Calculated properties

| Compound | Case | Theory | Remark | Result |
|---|---|---|---|---|
| 2-atom Fe cluster on the clean buckled-dimer Ge(100)-p(2×2) surface | lowest-energy isomer located, incl. any surface reaction | HSE06+D3(BJ)//r²SCAN+rVV10 | the same calculation in r2SCAN+rVV10 missed its lab check; an atom lies within the surface; it reacts with the surface, and a lower structure may well be missing | binding energy per atom against free atoms (positive if bound) 2.71 eV |
| Zn_6 cluster on α-cristobalite SiO$_{2}$(101) (2.4 OSiMe3/nm², 2.4 OH/nm²) | most stable cluster geometry obtained, surface reaction not included | HSE06+D3(BJ)//r²SCAN+rVV10 | the same calculation in r2SCAN+rVV10 missed its lab check; may include a change of the surface itself; an atom lies within the surface | binding energy per atom against free atoms (positive if bound) 0.39 eV; energy to split into adsorbed clusters of 4 and 2 atoms 0.25 eV |
| Pt_5 on single-layer MoSe$_{2}$ | most stable cluster geometry obtained, surface reaction not included | rev-vdW-DF2 | the same calculation in r2SCAN+rVV10 missed its lab check; the program warned about an electronic state | binding energy per atom against free atoms (positive if bound) 3.87 eV |
| a 2-atom Sb cluster on Ru(0001), with a full layer of H in fcc hollows | lowest form found, unreacted with the surface | GGA-PBEsol | the same calculation in r2SCAN+rVV10 missed its lab check | binding energy per atom against free atoms (positive if bound) 3.70 eV |